Computed values

We ran PBEsol on ordered Cs$_{0.5}$Rb$_{0.5}$TlBi$_{2}$O$_{4}$ [#5] (remark: doubtful: it includes the strain energy of another functional's geometry) and found that its ΔH$_{mix}$ relative to RbTlBi$_{2}$O$_{4}$ (C2) and CsTlBi$_{2}$O$_{4}$ (C2) is 1.667 meV atom⁻¹.